{"compound": "C11H14Cl3NO6", "space_group": "P2_1", "method": "r2SCAN+rVV10", "2p orbital population per N atom (occupied states)": 3.6, "normalized first moment of the occupied N 2p projected density of states about the VBM [eV]": -2.90, "3p orbital population per Cl atom (occupied states)": 5.0, "normalized first moment of the occupied Cl 3p projected density of states about the VBM [eV]": -2.66}